Formula, Symmetry, Case, Theory, Result, measured
α-quartz SiO2, -, "(0001) facet, 7.3 Å film", PBEsol, VBM depth below vacuum 8.50 eV, SiO2 (amorphous): ionisation energy 9.4 eV
Ti2SnN3Br, P4/mmm, "(110) facet, 8.6 Å film", PBE, density of states N(E) averaged over approximately EF ± 0.2 eV 0.280 states/eV per atom, -